First-principles data

r2SCAN+D3(BJ)-ATM run on Zr4PdAu [P4/mmm], (110) surface, 4.7 Å film finished: theoretical band gap = 0.00 eV
HSE12s run on orthorhombic Mo3S8Zr [Imm2], Cl atom occupying a S lattice site (site 2 of 4), site fraction 1/16 finished: density of states within about 0.4 eV of the Fermi level = 0.158 states/eV per atom
DFT-r2SCAN run on triclinic Ga6InSb7 [P1], neutral Ga-site vacancy (site 1 of 6), 28-atom supercell finished: mean outward shift of the defect site's first shell of neighbours = -0.302 Å, largest shift of a host atom = 0.405 Å
DFT-r2SCAN run on FeCo3Ga2 [P4/mmm], (101) surface, 10.8 Å film (remark: doubtful) finished: spin polarisation near the Fermi level = -0.39 %
HSEsol run on rhombohedral BaRh2Zn [R-3m], (11-20) slab, 8.8 Å thick film finished: work function = 3.28 eV
EAM (force field) run on tetragonal CoNi4Pt4 [I4/mmm] finished: shear modulus (Hill average) = 56.65 GPa, Young's modulus (Hill average) = 155.9 GPa, elastic constant C11 = 302.1 GPa, elastic constant C12 = 139.9 GPa, elastic constant C13 = 189.6 GPa, elastic constant C33 = 250.7 GPa
DFT-HSE06 run on orthorhombic Br5CsRb4 [Immm], (100) slab, 9.8 Å thick film finished: surface energy = 0.19 J/m²
DFT-r2SCAN run on monoclinic CaF5Mn [C2/c], Cd atom occupying a Ca lattice site, site fraction 1/4 (remark: not the ground state) finished: net spin moment of the cell = 16 μB, largest spin moment on one atom = 3.411 μB